| compound | theory | minimum exchange energy with the second layer [eV] | ΔE‡(O + H) [eV] |
|---|---|---|---|
| (111) surface of copper at 10000 Pa and 400 °C | RPBE | 0.00 | 1.06 |